{"formula": "monoclinic As3 La6 P1", "sg": "No. 8", "case": "uniaxial strain ε = +1.5% along [100]", "xc": "r2SCAN", "cell length a [Å]": 22.56, "b [Å]": 4.300, "c lattice constant [Å]": 7.440, "ρ [g/cc]": 5.339, "mean nearest-neighbor separation [Å]": 2.976, "minimum first-shell distance around P [Å]": 2.926}
{"formula": "hexagonal intermetallic Ti6HfAl", "sg": "No. 187", "case": "+1% (0001) biaxial strain, out-of-plane dimension fixed", "xc": "mBEEF", "D(E) averaged from about 0.2 eV below to about 0.2 eV above E_F [states/eV per atom]": 0.836, "E(ε) − E(0) [meV per atom]": 0.527, "mean in-plane normal stress in the tension-positive convention [GPa]": 2.277}
{"formula": "tetragonal intermetallic Ta3Pb", "sg": "No. 123", "xc": "HSE06", "theoretical band gap E_g [eV]": 0.00, "experiment": "Ta3Pb (Pm-3n): band gap = 0 eV (a metal, no gap)"}
{"formula": "trigonal lanthanum scandium sulfide (La3ScS6)", "sg": "No. 156", "xc": "r2SCAN", "minimum optical phonon frequency ω_min at the Γ point (imaginary modes negative) [cm⁻¹]": 54.45, "mean high-frequency relative permittivity": 6.805, "direction-averaged n(0)": 2.609, "birefringence n_∥ − n_⊥ relative to the optic axis": -0.073}
{"formula": "orthorhombic intermetallic Ti2Mg", "sg": "No. 63", "xc": "HISS+SOC", "atomic volume [Å³ per atom]": 18.2}
{"formula": "orthorhombic Ag1 C1 N1 Se1", "sg": "No. 58", "xc": "PBEsol", "minimum optical phonon frequency ω_min at the Γ point (imaginary modes negative) [cm⁻¹]": 15.45}
{"formula": "tetragonal intermetallic AgSn2", "sg": "No. 140", "case": "lattice parameters set to AgIn2 values", "xc": "r2SCAN+SOC", "D(E) averaged from about 0.2 eV below to about 0.2 eV above E_F [states/eV per atom]": 0.378}
{"formula": "tetragonal intermetallic MnCo2Ga3", "sg": "No. 123", "case": "-2.4% (110) biaxial strain", "xc": "r2SCAN+rVV10", "net magnetic moment μ [μB/atom]": 0.42}
{"formula": "hexagonal lanthanum indium nitride (La2InN)", "sg": "No. 194", "xc": "vdW-DF2", "remark": "doubtful: it includes the strain energy of another functional's geometry", "E_f [eV atom⁻¹]": -0.84}
{"formula": "monoclinic rubidium sodium magnesium oxide (RbNaMgO2)", "sg": "No. 15", "case": "pressure: 20 GPa", "xc": "r2SCAN", "remark": "without LO-TO splitting", "highest-frequency Γ mode without LO–TO splitting [cm⁻¹]": 763}
{"formula": "cubic intermetallic MgTaRu2", "sg": "No. 225", "xc": "HSE06", "atomic volume [Å³ per atom]": 14.9}
{"formula": "tetragonal strontium silver tin silicide (SrAg2SnSi)", "sg": "No. 107", "xc": "r2SCAN", "minimum optical phonon frequency ω_min at the Γ point (imaginary modes negative) [cm⁻¹]": 50.31}
{"formula": "monoclinic Ac1 Rb2 S1 Te3 Y1", "sg": "No. 6", "xc": "PBEsol", "bulk modulus K [GPa]": 26}
{"formula": "hexagonal intermetallic AuZn5", "sg": "No. 189", "case": "-1.5% (0001) biaxial strain", "xc": "LDA", "theoretical band gap E_g [eV]": 0.00}
{"formula": "KMg4As3", "sg": "R-3m", "xc": "mTASK", "hole eff. mass (directional harmonic avg.) [m0]": 0.496}
{"formula": "orthorhombic cadmium zinc oxide (CdZn3O4)", "sg": "No. 38", "xc": "TM", "remark": "doubtful: the cell isn't fully relaxed", "E_f [eV atom⁻¹]": -1.26}